Computed values

* clean Mo(110), surface Mo atom (bonded to 10 Mo, and to 2 C of the adsorbate; 0.1 Å above the adsorbate-free surface's top heavy atom; one of 3 alike) beside the adsorbed product of the step CoCp2 → Co(C5H5)* + C5H5*, adsorbate coverage of 0.89 per nm²: RPBE ΔSCF on r2SCAN+rVV10 geometries (remark: its lab check passed, but had no case like this; the product may have lower forms) binding energy of the Mo 3d5/2 photoemission line (zero at the Fermi level, calibrated using one measured line) 227.81 eV, Mo 3d5/2 CLS relative to the substrate component -0.09 eV